DFT results

| Formula | System | Theory | Remark | Result |
|---|---|---|---|---|
| tetragonal PdSe (100) on top of CaFe2O4-type SrY2O4 (100) | - | r2SCAN+rVV10 with HSE06 band edges | - | band offset VBM(film) − VBM(substrate) 1.21 eV; band offset CBM(film) − CBM(substrate) -3.19 eV |
| Pnma Ni2Si(001) on F-43m ZnTe(110) | - | r2SCAN+rVV10 | this method failed a lab check: work of separation | work of separation W_sep 1.34 J m-2 |
| cubic VN (100) contact on monoclinic Sc2Si2O7 (010) | - | r2SCAN+rVV10 with HSE06 band edges | this method failed a lab check: a barrier's change between two metals on one substrate | ΦBn 2.39 eV; ΦBp 4.00 eV |
| β-silicon nitride-type Si3N4 (10−10)/Mg (0001) interface | - | r2SCAN+rVV10 with HSE06 band edges | - | ΦBn 2.97 eV |
| Ir_Ni at the NiSi2(001)/Si(001) interface | 1.69×10¹⁴ atoms/cm² | DFT (r2SCAN) | an idealized interface; this method failed its lab check | electron SBH 0.24 eV; Schottky barrier height for holes 0.54 eV |
| orthorhombic SrZnO2 (100) on top of orthorhombic InGaN2 (010) [wurtzite (10-10)] | - | r2SCAN+rVV10 with HSE06 band edges | - | band offset VBM(film) − VBM(substrate) 0.75 eV; band offset CBM(film) − CBM(substrate) 3.01 eV |
| X1-La2SiO5 (010)/monoclinic HfO2 (11-1) junction | - | r2SCAN+rVV10 | - | work of separation W_sep 1.13 J m-2; shortest distance across the interface 1.96 Å; interface dipole Δ -1.29 eV |
| HfSeS/InSe bilayer | - | r2SCAN+rVV10 with HSE06 band edges | - | band offset CBM(top layer) − CBM(bottom layer) -0.633 eV |
| ZnSe/MgS0.9375Se0.0625 on GaAs(001) | - | HSE06 with spin–orbit coupling | - | band offset CBM(second layer) − CBM(first layer) 0.547 eV; band offset VBM(first layer) − VBM(second layer) 1.483 eV; calculated energy gap of the first layer 2.318 eV; calculated energy gap of the second layer 4.348 eV |
| F-43m BN(110) on Pbcn CaB2O4(101) | - | r2SCAN+rVV10 | - | work of separation W_sep 1.18 J m-2; shortest distance across the interface 1.49 Å; interface dipole Δ 0.78 eV |
| MgIn contact to H-terminated diamond (111) | - | DFT (r2SCAN) | - | energy per unit interface area -0.41 J m-2 |
| P-3m1 Ta2C(01-11) on Pnma SrHfO3(010) | - | r2SCAN+rVV10 | - | shortest distance across the interface 2.03 Å; interface dipole Δ 1.81 eV |
| a-GeO2 on SiGe | - | dielectric-dependent PBE0 | a learned potential made the glass; this method failed its lab check | calculated insulator band gap 6.645 eV |
| Ag(111) on HfO2(111) (baddeleyite structure) | - | r2SCAN+rVV10 | this method failed a lab check: a work of adhesion's change between two substrates | work of separation W_sep 0.69 J m-2; adhesion work (no more than twice the surface energy of the metal) 0.69 J m-2; angle of contact 116 deg |
| cubic ScAl3 (111)/orthorhombic Ge2ON2 (100) junction | - | r2SCAN+rVV10 | this method failed a lab check: work of separation | work of separation W_sep 3.20 J m-2 |
| hexagonal ZrNi3 (10-10) contact on trigonal ZrSe2 (0001) | - | r2SCAN+rVV10 with HSE06 band edges | this method failed a lab check: a barrier's change between two metals on one substrate | ΦBn 0.14 eV; ΦBp 0.70 eV |